Simulation summary

diffusion of the pair of substitutional Ru and a vacancy on Al sites in bulk CsCl-type RhAl; r²SCAN (remark: not checked against measurements; not relaxed in its magnetic state; a lower path may exist); barrier to migration: 3.14 eV
diffusion of the interstitial N along the coincidence interface of C54 TiSi2(001) with Ta-terminated WC-type TaN(0001), TaN strained -1.2% and -1.8% to fit a 7:19 ratio of surface cells at 4.2° rotation, in the setting with a shortest and c longest; r²SCAN (remark: this method missed its lab check; an idealized interface; the host has moments that may be an artifact; not relaxed in its magnetic state); migration activation energy Ea,m parallel to [110]: 2.32 eV; in-plane diffusion barrier ⊥ [110]: 2.32 eV; migration barrier along the easiest direction, referenced to bulk: 1.39 eV; migration barrier in the easiest direction minus the bulk's, plus the segregation energy: -0.90 eV
diffusion of the interstitial F along the Σ5 (310)[001] symmetric tilt grain boundary in L12 Al3Sc; RPBE (remark: not checked against measurements; may depend on the cell's width); migration activation energy Ea,m parallel to [001]: 0.72 eV; migration barrier along the easiest direction, referenced to bulk: 0.22 eV; migration barrier in the easiest direction minus the bulk's, plus the segregation energy: -1.07 eV
vanadium aluminum carbide (V2AlC) [P6_3/mmc], gallium diffusion via vacancies, Al-site substitutional–vacancy pair, vacancy also on the Al site; r²SCAN (remark: not checked against measurements; activation energies built on it missed their lab check); activation energy for migration within the (001) plane: 0.84 eV; E_saddle,max (solute hops) − E_min (solute–vacancy pair): 0.64 eV
Ni3Si [Pm-3m], V migration by the interstitial mechanism; r²SCAN (remark: not checked against measurements); activation energy for migration within the (010) plane: 0.97 eV; upper bound on the 3D migration barrier: 1.15 eV; highest saddle-point energy along the V diffusion path relative to bulk V: 4.92 eV
θ-tantalum nitride [P-6m2], vacancy-mediated palladium diffusion on the tantalum sublattice, path: the lowest for long-range travel within one plane; r²SCAN (remark: not checked against measurements); activation barrier for hopping: 2.65 eV
titanium carbide (TiC) [Fm-3m], rhodium diffusion via vacancies, Ti-site substitutional–vacancy pair, vacancy also on the Ti site; r²SCAN (remark: not checked against measurements; an upper bound; a lower path may be missing; activation energies built on it missed their lab check); migration energy for three-dimensional diffusion: 5.32 eV; E_saddle,max (solute hops) − E_min (solute–vacancy pair): 4.44 eV
dinickel silicide (Ni2Si) [Pnma], interstitial tin diffusion, c > a > b; PBEsol on r2SCAN geometries (remark: not checked against measurements; the whole cell distorts, so it may depend on the cell's size); energy barrier for migration parallel to [010]: 2.09 eV; activation energy for migration within the (001) plane: 2.16 eV; migration energy for three-dimensional diffusion: 2.40 eV; highest saddle-point energy along the Sn diffusion path relative to bulk Sn: 7.16 eV